Simulation summary

Crystal, Symmetry, Case, Functional, Remark, Result
FePt2Ni, P4/mmm, "Cd substituting for Fe, 1 in 8", MACE-MPA-0 (machine-learned potential), -, substitutional energy 0.4 eV
Zr6Ba2O13, #12, "V(Zr) (q = 0) defect (site 2 of 3), relative to the pure elements, supercell of 42 atoms", PET-MAD-S 1.6 (machine-learned potential), -, E_form -0.4 eV
KGeVCl6, P312, -, HSE06, -, largest local spin magnetic moment μ_spin 1.844 Bohr magnetons
Ca2MgTeS2, Immm, -, HSE06, -, D_calc 3.405 g/cm³; mean nearest-neighbor separation 2.818 Å; unit-cell parameter a 4.094 Å; b 5.749 Å; length of lattice vector c 12.27 Å; average distance d_avg from S to the 6 nearest atoms 2.840 Å
Sn2Y2La2O, #139, -, PBEsol, -, average volume per atom 26 A^3/atom
C15 LaCo2, Fd-3m, -, rMS-RPBEl, -, net spin moment 0.5 Bohr magnetons per atom
CdI2-type NiO2, -, "Cu(Ni) defect, 1/9 substitution", r2SCAN+D3(BJ)+SOC, -, theoretical highest occupied to lowest unoccupied eigenvalue gap 0.000 eV
Pt2GeSi2, #2, -, HSEsol, -, electronic DOS in a window of about ±0.4 eV centered on the Fermi energy 0.252 states/eV per atom
PbSnBe2PAs3, #1, -, LDA, doubtful: the gap is so narrow that the bands may be crossed or inverted, theoretical band gap 0.0 eV
Ag3AuIn4Sn4, P-43m, -, MACE-MPA-0 (machine-learned potential), -, incompressibility 51 GPa
Co4Fe3Ge2, #164, "(0001) face, d_slab = 22.1 Å", r²SCAN, -, electronic DOS in a window of about ±0.2 eV centered on the Fermi energy 0.351 states/eV per atom; spin polarisation near the Fermi level 0.69 %; largest local spin magnetic moment μ_spin 3.168 Bohr magnetons
Nb3Se2, #139, "ultrathin sheet, 2-layer", HSE06+D3(BJ), -, theoretical band gap 0.0 eV